Computed values

| compound | symmetry | case | functional | remark | result |
|---|---|---|---|---|---|
| MnCoFe3Ni3 | I4mm | - | MACE-MPA-0 (machine-learned potential) | - | formation energy from the elements 0.0 eV/atom |
| Ti<sub>2</sub>Ta<sub>2</sub>AlC<sub>3</sub> | #156 | point defect O<sub>C</sub> (site 4 of 6), 4.17% O | DFT (r2SCAN) | - | lattice parameter a 3.100 Å; c-axis length 23.83 Å; mean dopant-site bond length (CN = 6) 2.319 Å; lattice volume change on a per-atom basis 0.169 % |
| RuPS | #14 | (001) surface, 10.8 Å film | DFT (r2SCAN) | doubtful: it includes the strain energy of another functional's geometry | surface energy 0.9 J/m^2 |
| La10In3Sb3 | P-62m | neutral Sb interstitial, 32-atom cell, from the pure elements | PET-OMat-S (machine-learned potential) | - | formation enthalpy -2.0 eV |